Simulation summary

tetragonal TiSrO3 (I4/mcm), Hg_Ti center, spin state with total moment 1 μB for defect charge -1 and 0 μB for defect charge -2 by r2SCAN meta-GGA (remark: one charge is never the lowest (negative U); depends on the cell's size; may include a distortion of the host itself; this method missed its lab check) -> charge-state transition level (-1/-2) referenced to the VBM 0.61 eV, charge-state transition level (-1/-2) under the CBM 1.69 eV
N substituting for O together with added F near the amorphous SiO2/amorphous InGaZnO4 interface (structural model 2), within non-crystalline InGaZnO4, 1.5 Å from interface no. 1 by HSE06 hybrid DFT (remark: one site in one model; one charge is only metastable; the glass itself may hold the carrier; the defect moves or rebonds away from this site; includes a wider rearrangement of the stack; an unsure charge correction; its depth differs with its charge; this method missed its lab check) -> ε(+3/+2) − E_VBM, a-InGaZnO4 2.64 eV